Within Boltzmann equation in r2SCAN+rVV10, with Mg's mass set to 112.4, rhombohedral ordered MgTe₀.₅Se₀.₅ (space group R3m, no. 160) (temperature: 300, mass of: Mg, mass: 112.4) is found to have an off-diagonal share of the phonon thermal conductivity at room temperature from r2SCAN Boltzmann transport with one atomic species assigned a different mass of 0.79 %, a r2SCAN BTE 4ph share of heat-carrying phonon scattering at room temperature with mass substitution on one element of 13.7 %, a phonon MFP at 50% κL accumulation at room temperature from the r2SCAN BTE with the atomic mass of one element modified of 79.2 nm, a κph,a (300 K, r2SCAN BTE, modified mass for one atomic species) of 7.54 W m-1 K-1, a b-axis lattice thermal conductivity at room temperature (BTE, r2SCAN) with the atomic mass of one element changed of 7.54 W m-1 K-1 and a c-axis lattice thermal conductivity at room temperature from the Boltzmann transport equation in r2SCAN with the atomic mass of one element altered of 6.73 W m-1 K-1.
monoclinic LiO₄SiY (space group P2₁/c, no. 14) (temperature: 300, mass of: Li, mass: 39.0) was studied in Boltzmann equation in r2SCAN, with Li's mass set to 39, where its off-diagonal share of the phonon thermal conductivity at room temperature from r2SCAN Boltzmann transport with one atomic species assigned a different mass equals 8.97 %, its r2SCAN BTE 4ph share of heat-carrying phonon scattering at room temperature with mass substitution on one element equals 6.8 %, its phonon MFP at 50% κL accumulation at room temperature from the r2SCAN BTE with the atomic mass of one element modified equals 41.9 nm, its κph,a (300 K, r2SCAN BTE, modified mass for one atomic species) equals 5.23 W m-1 K-1, its b-axis lattice thermal conductivity at room temperature (BTE, r2SCAN) with the atomic mass of one element changed equals 5.07 W m-1 K-1 and its c-axis lattice thermal conductivity at room temperature from the Boltzmann transport equation in r2SCAN with the atomic mass of one element altered equals 4.24 W m-1 K-1.
CuHg2AlS4 (space group I-4) (temperature: 300, mass of: Hg, mass: 65.4) was studied in Boltzmann equation in r2SCAN, with Hg's mass set to 65.4, where its off-diagonal share of the phonon thermal conductivity at room temperature from r2SCAN Boltzmann transport with one atomic species assigned a different mass equals 11.01 %, its r2SCAN BTE 4ph share of heat-carrying phonon scattering at room temperature with mass substitution on one element equals 37.8 %, its phonon MFP at 50% κL accumulation at room temperature from the r2SCAN BTE with the atomic mass of one element modified equals 51.0 nm, its κph,a (300 K, r2SCAN BTE, modified mass for one atomic species) equals 1.44 W m-1 K-1, its b-axis lattice thermal conductivity at room temperature (BTE, r2SCAN) with the atomic mass of one element changed equals 1.44 W m-1 K-1 and its c-axis lattice thermal conductivity at room temperature from the Boltzmann transport equation in r2SCAN with the atomic mass of one element altered equals 1.71 W m-1 K-1.
Mg2InPN4 (space group Pmn21) (temperature: 300, mass of: In, mass: 24.3) was studied in Boltzmann equation in r2SCAN, with In's mass set to 24.3, where its off-diagonal share of the phonon thermal conductivity at room temperature from r2SCAN Boltzmann transport with one atomic species assigned a different mass equals 0.67 %, its r2SCAN BTE 4ph share of heat-carrying phonon scattering at room temperature with mass substitution on one element equals 2.2 %, its phonon MFP at 50% κL accumulation at room temperature from the r2SCAN BTE with the atomic mass of one element modified equals 145.5 nm, its κph,a (300 K, r2SCAN BTE, modified mass for one atomic species) equals 48.94 W m-1 K-1, its b-axis lattice thermal conductivity at room temperature (BTE, r2SCAN) with the atomic mass of one element changed equals 36.84 W m-1 K-1 and its c-axis lattice thermal conductivity at room temperature from the Boltzmann transport equation in r2SCAN with the atomic mass of one element altered equals 53.53 W m-1 K-1.